Simulation summary

Q: What does ωB97M-V/SMD//B3LYP-D4 give for the aqueous cleavage of the Si-O bond of Si(OH)3-OAl(OH)2(H2O) (a cluster model of a silicate of Al) by water (helped by H3PO4) (3 further explicit waters, etchant at 1 mol/L, associative path) (remark: this method missed its lab check; includes the metal's uptake of water; the metal may hold too few waters; forms with a further bridge, which can be much lower, were left out)?
A: The E_el(reactant complex) − E_el(separated reactants) is -117.9 kJ/mol, the E_elec rel. to isolated reactants (TS1, Si-O formation/H transfer) is -52.1 kJ/mol, the electronic energy of formation of the first intermediate (adduct) from the isolated reactants is -59.6 kJ/mol, the electronic energy of TS2 (H transfer) relative to the separated reactants is -23.8 kJ/mol, the electronic energy of the addition intermediate Int2 relative to the separated-reactant asymptote is -85.1 kJ/mol and the electronic energy change from the separated reactants to transition state 3 (Si-O bond dissociation) is -63.5 kJ/mol.

Q: What does ωB97M-V/SMD//B3LYP-D4 give for water-induced Ti–O bond scission in aqueous Ti(OH)F2-OTi(OH)3 (a molecular model of TiO2) (hydrolysis in pure water, 3 additional explicit water molecules) (remark: this method missed its lab check; includes the metal's uptake of water; the metal may hold too few waters; forms with a further bridge, which can be much lower, were left out)?
A: The E_el(reactant complex) − E_el(separated reactants) is -92.4 kJ/mol, the electronic energy of the Ti–O bond-breaking TS with respect to the isolated reactants is -53.2 kJ/mol and the E_el(product complex) − E_el(separated reactants) is -65.0 kJ/mol.

Task: estimate the ωB97M-V/SMD//B3LYP-D4 result for cleavage of the Si–C bond in Si(OH)3-CH3, a molecular model of low-k organosilicate glass, by the F⁻ ion in water (extra explicit waters: 6, etchant: 1 M, mechanism: associative) (remark: this method missed its lab check).
Answer: E_el(reactant complex) − E_el(separated reactants) -56.7 kJ/mol, electronic energy of the first saddle point (Si–F bond formation) measured from the separated reactants -16.9 kJ/mol, E_el(adduct intermediate) − E_el(separated reactants) -29.5 kJ/mol, electronic energy of TS2 (Si-C bond cleavage and H transfer) relative to the separated reactants 105.2 kJ/mol and E_el(product complex) − E_el(separated reactants) -124.5 kJ/mol

Q: What does ωB97M-V/SMD//B3LYP-D4 give for water-induced Ge–Si bond scission in aqueous Ge(SiH3)(OH)F-SiH3 (a molecular model of SiGe) (in neat water with 3 additional explicit waters, associative route) (remark: this method missed its lab check)?
A: The E_el(reactant complex) − E_el(separated reactants) is -33.5 kJ/mol, the electronic energy of the first transition state (Ge–O bond formation with 2 hydrogen transfers) with respect to the isolated reactants is 20.2 kJ/mol, the electronic energy of formation of the first intermediate (adduct) from the isolated reactants is 13.7 kJ/mol, the E_el(TS2, Ge–Si cleavage) − E_el(separated reactants) is 111.1 kJ/mol, the electronic energy of the post-cleavage intermediate Int2 (new ligand on the central atom) relative to the separated-reactant asymptote is 109.2 kJ/mol and the third transition-state electronic energy for 2 hydrogen transfers, referenced to infinitely separated reactants is 119.8 kJ/mol.

Q: What does ωB97M-V/SMD//B3LYP-D4 give for the aqueous cleavage of the Ge-H bond of Ge(GeH3)3-H (a cluster model of germanium) by water (helped by H3PO4) (3 further explicit waters, etchant at 1 mol/L, direct path with no adduct) (remark: this method missed its lab check)?
A: The E_el(reactant complex) − E_el(separated reactants) is -31.9 kJ/mol, the ΔE_elec of the TS relative to the reactant asymptote, Ge-O forms, Ge-H breaks, 3 H transfers is 101.1 kJ/mol and the E_el(product complex) − E_el(separated reactants) is -10.8 kJ/mol.

Task: estimate the ωB97M-V/SMD//B3LYP-D4 result for the reaction of the OH⁻ anion with TaO(OH)2–OTaO(OH)2 (model compound for Ta2O5) that cleaves the Ta–O linkage in water (extra explicit H2O: 6, etchant: 1 mol/L, reaction type: hydrolysis) (remark: this method missed its lab check; includes the metal's uptake of water; the metal may hold too few waters; forms with a further bridge, which can be much lower, were left out).
Answer: E_el(reactant complex) − E_el(separated reactants) -238.2 kJ/mol, electronic energy of the Ta–O bond-breaking TS with respect to the isolated reactants -183.3 kJ/mol and E_el(product complex) − E_el(separated reactants) -199.9 kJ/mol

Task: estimate the ωB97M-V/SMD//B3LYP-D4 result for the oxidative attack of HO2⁻ on the Si–Si bond of the SiH2(SiH3)–SiH3 cluster model of Si in water (reactants plus 6 explicit H2O, etchant conc. 1 M, multistep oxidative route) (remark: this method missed its lab check).
Answer: E_el(reactant complex) − E_el(separated reactants) -25.6 kJ/mol, electronic energy of the first saddle point (Si–O bond formation) measured from the separated reactants -28.4 kJ/mol, E(Int) − E(separated reactants), bond intact -41.1 kJ/mol, electronic energy of the second transition state relative to the separated reactants (Si-O forms, Si-Si breaks and O-O breaks) 3.6 kJ/mol and E_el(product complex) − E_el(separated reactants) -556.1 kJ/mol

Q: What does ωB97M-V/SMD//B3LYP-D4 give for the aqueous cleavage of the Si-O bond of Si(OH)3-OH by water (helped by acetic acid) (3 further explicit waters, etchant at 1 mol/L, associative path) (remark: this method missed its lab check)?
A: The E_el(reactant complex) − E_el(separated reactants) is -45.8 kJ/mol, the electronic energy of the first transition state (Si–O bond formation with 2 hydrogen transfers) with respect to the isolated reactants is 22.3 kJ/mol, the E_el(adduct intermediate) − E_el(separated reactants) is -14.5 kJ/mol, the E_el(TS2, Si–O cleavage) − E_el(separated reactants) is -8.6 kJ/mol and the E_el(product complex) − E_el(separated reactants) is -45.3 kJ/mol.

Q: What does ωB97M-V/SMD//B3LYP-D4 give for the aqueous cleavage of the Si-O bond of SiH(SiH3)2-OH (a cluster model of silicon) by acid hydrolysis with H3O⁺ (3 further explicit waters, etchant at 1 mol/L, associative path) (remark: this method missed its lab check; probably too high, as the hydronium must stay beside the bond)?
A: The E_el(reactant complex) − E_el(separated reactants) is -34.9 kJ/mol, the E_elec rel. to isolated reactants (TS1, Si-O formation/H transfer) is -4.8 kJ/mol, the E_el(adduct intermediate) − E_el(separated reactants) is -13.1 kJ/mol, the electronic energy of TS2 (Si-O bond cleavage and H transfer) relative to the separated reactants is -6.0 kJ/mol and the E_el(product complex) − E_el(separated reactants) is -34.9 kJ/mol.

Q: What does ωB97M-V/SMD//B3LYP-D4 give for the aqueous cleavage of the Si-O bond of Si(OH)3-OSiH3 (a cluster model of SiO2) by H3PO4 (1 further explicit water, etchant at 1 mol/L, associative path) (remark: this method missed its lab check)?
A: The E_el(reactant complex) − E_el(separated reactants) is -46.7 kJ/mol, the electronic energy of the first saddle point (Si–O bond formation) measured from the separated reactants is -23.0 kJ/mol, the electronic energy of formation of the first intermediate (adduct) from the isolated reactants is -24.9 kJ/mol, the electronic energy of TS2 (H transfer) relative to the separated reactants is 7.7 kJ/mol, the electronic energy of the addition intermediate Int2 relative to the separated-reactant asymptote is -11.9 kJ/mol and the electronic energy change from the separated reactants to transition state 3 (Si-O bond dissociation) is -5.7 kJ/mol.

Q: What does ωB97M-V/SMD//B3LYP-D4 give for the Si-N bond-breaking reaction in wet etching of silicon nitride by aqueous H3PO4 plus H3O⁺ (cluster model Si(NHSiH3)2(NH2)-NH2) (explicit solvation by 3 extra waters, 1 molar etchant in preassociated form, associative channel) (remark: this method missed its lab check)?
A: The E_el(reactant complex) − E_el(separated reactants) is -98.8 kJ/mol, the electronic energy of the first saddle point (Si–O bond formation) measured from the separated reactants is -94.4 kJ/mol, the E_el(adduct intermediate) − E_el(separated reactants) is -176.2 kJ/mol, the E_el(TS2, Si–N cleavage) − E_el(separated reactants) is -138.1 kJ/mol and the E_el(product complex) − E_el(separated reactants) is -200.3 kJ/mol.

Task: estimate the ωB97M-V/SMD//B3LYP-D4 result for the cleavage of the Si–O bond in the cluster model Si(NH2)3–OSiH3 of silicon oxynitride by HF with H3PO4 in water (explicit solvation by 3 extra waters, 1 molar etchant in preassociated form, associative channel) (remark: this method missed its lab check).
Answer: E_el(reactant complex) − E_el(separated reactants) -69.0 kJ/mol, E_elec rel. to isolated reactants (TS1, Si-F formation/H transfer) -66.9 kJ/mol, electronic energy of formation of the first intermediate (adduct) from the isolated reactants -133.0 kJ/mol, electronic energy of TS2 (H transfer) relative to the separated reactants -131.7 kJ/mol, electronic energy of the addition intermediate Int2 relative to the separated-reactant asymptote -169.8 kJ/mol and third-step (H transfer) transition-state electronic energy relative to the reactants at infinite separation -147.5 kJ/mol

Q: What does ωB97M-V/SMD//B3LYP-D4 give for the aqueous oxidation of the Si-C bond of SiF3-CH2SiH3 (a cluster model of SiC or SiCO) by H2O2 with F⁻ (3 further explicit waters, etchant at 1 mol/L, its parts already together, multistep oxidation) (remark: this method missed its lab check)?
A: The E_el(reactant complex) − E_el(separated reactants) is -23.2 kJ/mol, the electronic energy of formation of the first intermediate (adduct) from the isolated reactants is -72.5 kJ/mol, the electronic energy of the second transition state relative to the separated reactants (Si-O forms and 2 H transfers) is -16.3 kJ/mol, the electronic energy of the addition intermediate Int2 relative to the separated-reactant asymptote is -24.0 kJ/mol and the E_el(product complex) − E_el(separated reactants) is -400.4 kJ/mol.

Q: What does ωB97M-V/SMD//B3LYP-D4 give for the aqueous cleavage of the Ge-O bond of Ge(GeH3)(OH)2-OGeH3 (a cluster model of germanium's native oxide) by acid hydrolysis with H3O⁺ (3 further explicit waters, etchant at 1 mol/L, associative path) (remark: this method missed its lab check; probably too high, as the hydronium must stay beside the bond)?
A: The E_el(reactant complex) − E_el(separated reactants) is -54.5 kJ/mol, the E_elec rel. to isolated reactants (TS1, Ge-O formation/H transfer) is -26.9 kJ/mol, the E_el(adduct intermediate) − E_el(separated reactants) is -42.2 kJ/mol, the electronic energy of TS2 (Ge-O bond cleavage and H transfer) relative to the separated reactants is -25.3 kJ/mol and the E_el(product complex) − E_el(separated reactants) is -42.3 kJ/mol.

Q: What does ωB97M-V/SMD//B3LYP-D4 give for the aqueous Ga(OH)2(H2O)-PH2 + H3PO4 reaction (Ga–P cleavage, GaP cluster model) (explicit solvation by 4 further H2O, 1 mol dm⁻³ etchant, mechanism in which the metal first coordinates the new ligand) (remark: this method missed its lab check; includes the metal's uptake of water; the metal may hold too few waters)?
A: The E_el(reactant complex) − E_el(separated reactants) is -102.2 kJ/mol, the electronic energy of the first saddle point (Ga–O bond formation) measured from the separated reactants is -71.1 kJ/mol, the ΔE_elec of Int1 (incoming non-aqua ligand coordinated to the metal, bond not yet cleaved) relative to infinitely separated reactants is -111.0 kJ/mol, the electronic energy of TS2 (H transfer) relative to the separated reactants is -40.6 kJ/mol, the electronic energy of the second reaction intermediate referenced to the free reactants (before bond cleavage, metal bearing a new non-water ligand) is -85.1 kJ/mol and the electronic energy change from the separated reactants to transition state 3 (Ga-P bond dissociation) is -85.3 kJ/mol.

Q: What does ωB97M-V/SMD//B3LYP-D4 give for the aqueous-phase oxidation of Si(GeH3)(OH)2-GeH3 (a model cluster for SiGe) with H2O2 at the Si-Ge bond (reactants plus 6 explicit H2O, etchant conc. 1 M, multistep oxidative route) (remark: this method missed its lab check)?
A: The E_el(reactant complex) − E_el(separated reactants) is -51.6 kJ/mol, the E_elec rel. to isolated reactants (TS1, Si-O formation/H transfer) is 6.0 kJ/mol, the E_el(adduct intermediate) − E_el(separated reactants) is -3.5 kJ/mol, the electronic energy of the second transition state relative to the separated reactants (Ge-O forms, Si-Ge breaks, O-O breaks and 2 H transfers) is 20.6 kJ/mol and the E_el(product complex) − E_el(separated reactants) is -524.2 kJ/mol.

Task: estimate the ωB97M-V/SMD//B3LYP-D4 result for aqueous-phase Si–N bond cleavage by H2O, assisted by H3PO4, at the Si(NH2)2-NH linkage of the ring Si(NH2)2NH(SiH2NH)3 (cluster model of silicon nitride) (extra explicit waters: 3, etchant: 1 M, mechanism: associative) (remark: this method missed its lab check).
Answer: E_el(reactant complex) − E_el(separated reactants) -75.7 kJ/mol, electronic energy of the first saddle point (Si–O bond formation) measured from the separated reactants -55.0 kJ/mol, electronic energy of formation of the first intermediate (adduct) from the isolated reactants -109.7 kJ/mol, electronic energy of TS2 (2 H transfers) relative to the separated reactants -89.1 kJ/mol, electronic energy of the addition intermediate Int2 relative to the separated-reactant asymptote -136.4 kJ/mol and E_el(TS3, Si–O forming) − E_el(separated reactants) -96.4 kJ/mol

Task: estimate the ωB97M-V/SMD//B3LYP-D4 result for Si–N bond cleavage by aqueous OH⁻ in the silicon nitride cluster model Si(OH)3-NH2 (extra explicit waters: 6, etchant: 1 M, mechanism: associative) (remark: this method missed its lab check).
Answer: E_el(reactant complex) − E_el(separated reactants) -88.0 kJ/mol, electronic energy of the first transition state (Si–O bond formation with 2 hydrogen transfers) with respect to the isolated reactants -34.9 kJ/mol, E_el(adduct intermediate) − E_el(separated reactants) -86.6 kJ/mol, E_el(TS2, Si–N cleavage) − E_el(separated reactants) -75.5 kJ/mol and E_el(product complex) − E_el(separated reactants) -132.8 kJ/mol

Task: estimate the ωB97M-V/SMD//B3LYP-D4 result for the Ge–H bond of the SiGe model cluster GeH2(SiH3)–H oxidized by aqueous H2O2 in the presence of HF (3 more explicit waters, c(etchant) = 1 mol/L, etchant preassembled, oxidation in one step) (remark: this method missed its lab check).
Answer: E_el(reactant complex) − E_el(separated reactants) -16.9 kJ/mol and E_el(product complex) − E_el(separated reactants) -407.2 kJ/mol

Q: What does ωB97M-V/SMD//B3LYP-D4 give for the acidic hydrolysis of Si(OH)3-F with H3O⁺ in aqueous solution (Si–F bond scission) (extra explicit waters: 6, etchant: 1 M, mechanism: associative) (remark: this method missed its lab check; probably too high, as the hydronium must stay beside the bond)?
A: The E_el(reactant complex) − E_el(separated reactants) is -49.0 kJ/mol, the electronic energy of the first saddle point (Si–O bond formation) measured from the separated reactants is -24.0 kJ/mol, the electronic energy of formation of the first intermediate (adduct) from the isolated reactants is -40.0 kJ/mol, the electronic energy of TS2 (H transfer) relative to the separated reactants is -21.8 kJ/mol, the electronic energy of the addition intermediate Int2 relative to the separated-reactant asymptote is -22.8 kJ/mol and the electronic energy of the third TS with respect to the isolated reactants, Si-F bond cleavage coupled with transfer of 2 H is 4.7 kJ/mol.

Q: What does ωB97M-V/SMD//B3LYP-D4 give for the aqueous reaction in which H2O2 combined with HF oxidizes the silicon–silicon bond of SiH(SiH3)(OH)-SiH3 (a molecular model of silicon) (3 more explicit waters, c(etchant) = 1 mol/L, etchant preassembled, oxidation in one step) (remark: this method missed its lab check)?
A: The E_el(reactant complex) − E_el(separated reactants) is -31.5 kJ/mol, the electronic energy of the transition state relative to the separated reactants (2 Si-O bonds form, Si-Si breaks, O-O breaks and 3 H transfers) is 43.0 kJ/mol and the E_el(product complex) − E_el(separated reactants) is -569.8 kJ/mol.

Task: estimate the ωB97M-V/SMD//B3LYP-D4 result for the aqueous cleavage of the Si-O bond of SiF3-OGa(OH)2(H2O) (a cluster model of a silicate of Ga) by acid hydrolysis with H3O⁺ (3 further explicit waters, etchant at 1 mol/L, associative path) (remark: this method missed its lab check; includes the metal's uptake of water; the metal may hold too few waters; forms with a further bridge, which can be much lower, were left out).
Answer: E_el(reactant complex) − E_el(separated reactants) -96.2 kJ/mol, electronic energy of the first saddle point (Si–O bond formation) measured from the separated reactants -73.4 kJ/mol, electronic energy of formation of the first intermediate (adduct) from the isolated reactants -81.0 kJ/mol, electronic energy of TS2 (H transfer) relative to the separated reactants -76.1 kJ/mol, electronic energy of the addition intermediate Int2 relative to the separated-reactant asymptote -107.1 kJ/mol and third transition-state electronic energy for 2 hydrogen transfers, referenced to infinitely separated reactants -71.4 kJ/mol

Q: What does ωB97M-V/SMD//B3LYP-D4 give for the aqueous cleavage of the Si-O bond of Si(OH)3-OH by water (helped by NH4⁺) (3 further explicit waters, etchant at 1 mol/L, associative path) (remark: this method missed its lab check)?
A: The E_el(reactant complex) − E_el(separated reactants) is -48.5 kJ/mol, the E_elec rel. to isolated reactants (TS1, Si-O formation/H transfer) is 13.8 kJ/mol, the E_el(adduct intermediate) − E_el(separated reactants) is 13.5 kJ/mol, the electronic energy of TS2 (Si-O bond cleavage and H transfer) relative to the separated reactants is 15.0 kJ/mol and the E_el(product complex) − E_el(separated reactants) is -47.4 kJ/mol.

Task: estimate the ωB97M-V/SMD//B3LYP-D4 result for Si–O bond cleavage in the silicon oxynitride cluster model Si(NH2)(OH)2-OSiH3 by H2PO4⁻ in aqueous solution (extra explicit waters: 3, etchant: 1 M, mechanism: associative) (remark: this method missed its lab check).
Answer: E_el(reactant complex) − E_el(separated reactants) -57.1 kJ/mol, E_elec rel. to isolated reactants (TS1, Si-O formation/H transfer) -37.0 kJ/mol, E_el(adduct intermediate) − E_el(separated reactants) -110.7 kJ/mol, electronic energy of TS2 (Si-O bond cleavage and H transfer) relative to the separated reactants -35.4 kJ/mol and E_el(product complex) − E_el(separated reactants) -37.2 kJ/mol

Q: What does ωB97M-V/SMD//B3LYP-D4 give for the cluster-model (Si10, H-capped, (100)-like) edge SiHF-Si bond under oxidation by H2O2 with HF in aqueous solution (3 additional explicit water molecules, 1 M preassociated etchant, stepwise oxidation) (remark: this method missed its lab check)?
A: The E_el(reactant complex) − E_el(separated reactants) is -26.6 kJ/mol, the E_elec rel. to isolated reactants (TS1, Si-O formation/H transfer) is -4.2 kJ/mol, the E_el(adduct intermediate) − E_el(separated reactants) is -13.1 kJ/mol, the TS2 electronic energy relative to separated reactants (Si-O forms, Si-Si breaks, O-O breaks, H transfer) is 16.4 kJ/mol and the E_el(product complex) − E_el(separated reactants) is -534.1 kJ/mol.

Q: What does ωB97M-V/SMD//B3LYP-D4 give for the oxidation of the Ge-Ge bond in the GeH2(GeH3)-GeH3 cluster (a model for germanium) by CH3C(O)OOH in the presence of HF in aqueous medium (3 more explicit waters, c(etchant) = 1 mol/L, etchant preassembled, oxidation in one step) (remark: this method missed its lab check)?
A: The E_el(reactant complex) − E_el(separated reactants) is -27.7 kJ/mol.

Q: What does ωB97M-V/SMD//B3LYP-D4 give for H2F3⁻-mediated aqueous-phase cleavage of the Si-O bond at Si(OH)2-O in the ring Si(OH)2O(SiH2O)4, standing for SiO2 (extra explicit waters: 3, etchant: 1 M, mechanism: associative) (remark: this method missed its lab check)?
A: The E_el(reactant complex) − E_el(separated reactants) is -62.3 kJ/mol, the E_elec rel. to isolated reactants (TS1, Si-F formation/H transfer) is -39.1 kJ/mol, the E_el(adduct intermediate) − E_el(separated reactants) is -56.5 kJ/mol, the electronic energy change from the separated reactants to the second transition state, in which the Si–O bond is cleaved and 2 H transfers take place is -36.2 kJ/mol and the E_el(product complex) − E_el(separated reactants) is -71.8 kJ/mol.

Q: What does ωB97M-V/SMD//B3LYP-D4 give for the Si(SiH3)3-SiH3 silicon model cluster with its Si-Si bond oxidized by CH3C(O)OOH + HF in aqueous solution (3 additional explicit water molecules, 1 M preassociated etchant, stepwise oxidation) (remark: this method missed its lab check)?
A: The E_el(reactant complex) − E_el(separated reactants) is -30.9 kJ/mol, the E_elec rel. to isolated reactants (TS1, Si-O formation/H transfer) is 57.3 kJ/mol, the E(Int) − E(separated reactants), bond intact is 40.4 kJ/mol, the TS2 electronic energy relative to separated reactants (Si-O forms, Si-Si breaks, O-O breaks, H transfer) is 53.6 kJ/mol and the E_el(product complex) − E_el(separated reactants) is -507.6 kJ/mol.

Task: estimate the ωB97M-V/SMD//B3LYP-D4 result for the aqueous oxidation of the Si-Si bond of SiF2-Si on an edge of a ten-atom cage cut from silicon and capped with H, as on a (100) face (a cluster model of silicon) by H2O2 with HF (3 further explicit waters, etchant at 1 mol/L, its parts already together, multistep oxidation) (remark: this method missed its lab check).
Answer: E_el(reactant complex) − E_el(separated reactants) -27.9 kJ/mol, E_elec rel. to isolated reactants (TS1, Si-O formation/H transfer) -13.4 kJ/mol, E_el(adduct intermediate) − E_el(separated reactants) -23.8 kJ/mol, TS2 electronic energy relative to separated reactants (Si-O forms, Si-Si breaks, O-O breaks, H transfer) 2.0 kJ/mol and E_el(product complex) − E_el(separated reactants) -584.3 kJ/mol

Q: What does ωB97M-V/SMD//B3LYP-D4 give for the aqueous reaction of H2O2 with GeH2(GeH3)-GeH3 (a model cluster for germanium) that oxidizes the Ge–Ge bond (microsolvated by 6 additional waters, 1 mol/L etchant, concerted oxidation) (remark: this method missed its lab check)?
A: The E_el(reactant complex) − E_el(separated reactants) is -25.5 kJ/mol, the electronic energy of the transition state relative to the separated reactants (2 Ge-O bonds form, Ge-Ge breaks and O-O breaks) is 124.2 kJ/mol and the E_el(product complex) − E_el(separated reactants) is -381.2 kJ/mol.

Task: estimate the ωB97M-V/SMD//B3LYP-D4 result for the aqueous oxidation of the Ge-H bond of GeH(SiH3)2-H (a cluster model of SiGe) by H2O2 with HF (3 further explicit waters, etchant at 1 mol/L, its parts already together, one-step oxidation) (remark: this method missed its lab check).
Answer: E_el(reactant complex) − E_el(separated reactants) -22.6 kJ/mol and E_el(product complex) − E_el(separated reactants) -386.7 kJ/mol

Task: estimate the ωB97M-V/SMD//B3LYP-D4 result for the aqueous cleavage of the Si-N bond of SiF3-NHSiF3 (a cluster model of silicon nitride) by H3PO4 (3 further explicit waters, etchant at 1 mol/L, associative path) (remark: this method missed its lab check).
Answer: E_el(reactant complex) − E_el(separated reactants) -40.0 kJ/mol, electronic energy of the first transition state (Si–O bond formation with 2 hydrogen transfers) with respect to the isolated reactants -29.6 kJ/mol, electronic energy of formation of the first intermediate (adduct) from the isolated reactants -87.3 kJ/mol, relative electronic energy of TS2 (Si–O bond forming, separated reactants = 0) -49.3 kJ/mol, electronic energy of the addition intermediate Int2 relative to the separated-reactant asymptote -71.2 kJ/mol and third-step (H transfer) transition-state electronic energy relative to the reactants at infinite separation -47.0 kJ/mol